Calculated properties

1. ScV2B6 in P6/mmm, ordered P6/mmm structure with 42% unlike-atom pairs: GGA-PBEsol elastic constant C33 449.0 GPa, elastic constant C44 252.6 GPa, highest zone-centre vibration of the computed cell 951.9 cm⁻¹, energy relative to the P6/mmm order with 50% unlike pairs -13.86 meV/atom, Poisson's ratio (Hill average) 0.136, longitudinal speed of sound in a polycrystal 11.23 km/s
2. Li6H2ClF3 in Cm: SevenNet-0 (machine-learned potential) (remark: doubtful: it relaxed to a cell whose proportions differ from the given one's by over 8%) bulk modulus 45 GPa
3. TiGe in Cmmm: r²SCAN (remark: without LO-TO splitting) top optical phonon 292 cm-1
4. Y2Mo2C3 in C2/m: PET-MAD-S 1.6 (machine-learned potential) lowest optical phonon at the zone centre (negative if imaginary) 124.9 cm⁻¹
5. AgCd2AlS4 in I-42m: GGA-PBEsol lowest optical phonon at the zone centre (negative if imaginary) 41.55 cm⁻¹
6. CuCo2CrO4 in C2/m, (001) plane strained biaxially by +2.4%: GGA-PBEsol (remark: doubtful) energy relative to the unstrained cell 12.34 meV/atom
7. C6H4Br2O2S in Pc, +1% biaxial strain in the (001) plane: rVV10 energy relative to the unstrained cell 0.195 meV/atom, mean in-plane stress, positive in tension 0.217 GPa
8. calcium ferrite-type CaAl2O4, under 8 GPa: GGA-PBEsol mean electron mass 0.81 m_e